orthorhombic Hf₀.₅Zr₀.₅O₂ capacitor with W(001) electrodes and 6.0 excess oxygen atoms per nm², model's only Zr atom bonded to six O in the orthorhombic Hf0.5Zr0.5O2 in a stack
functional: PBEsol on r2SCAN geometries
remark: atoms' shifts narrowly missed their lab check; one small model of the interface; the stack has a lower, rebuilt form; the shift's zero is unsure by a few tenths of an eV
initial-state Zr 3d binding-energy shift (relative to the mean line 3 to 5.5 Å from the metal in the orthorhombic Hf0.5Zr0.5O2): -0.15 eV